Simulation summary

Q: What does r2SCAN+rVV10 give for WReS2Te2 in No. 6 (remark: doubtful: it includes the strain energy of another functional's geometry)?
A: The E_f is -0.33 eV atom⁻¹.

Q: What does DFT (LDA) give for NbRuN2 in No. 174 (remark: doubtful: it includes the strain energy of another functional's geometry)?
A: The E_f is -0.86 eV atom⁻¹.

Task: estimate the DFT-PBEsol result for BaSiN2 in No. 187 (remark: doubtful: it includes the strain energy of another functional's geometry).
Answer: E_f 1.09 eV atom⁻¹

Task: estimate the MACE-MPA-0 (machine-learned potential) result for ScGe2SbTe5 in No. 156 (remark: doubtful: it includes the strain energy of another functional's geometry).
Answer: E_f -0.42 eV atom⁻¹

Task: estimate the DFT-PBE result for SrCaHf2O6 in I-42m (remark: doubtful).
Answer: E_f -3.30 eV atom⁻¹

Q: What does PET-OMat-S (machine-learned potential) give for PdAu in No. 166?
A: The E_f is -0.08 eV atom⁻¹.

Task: estimate the DFT-PBE result for Pb6SSe2Te3 in No. 12 (remark: doubtful: it includes the strain energy of another functional's geometry).
Answer: E_f -0.45 eV atom⁻¹

Task: estimate the DFT-PBE result for Co2FeMg in No. 225.
Answer: E_f 0.06 eV atom⁻¹

Q: What does DFT (LDA) give for AlBN2 in No. 187?
A: The E_f is -0.74 eV atom⁻¹.

Task: estimate the PET-OMat-S (machine-learned potential) result for PbSi3CGe3 in No. 160.
Answer: E_f 0.37 eV atom⁻¹

Q: What does DFT-PBE give for AuZnAl in No. 216?
A: The E_f is -0.29 eV atom⁻¹.

Q: What does DFT-PBE give for Mn4Sn2P in No. 140?
A: The E_f is -0.09 eV atom⁻¹.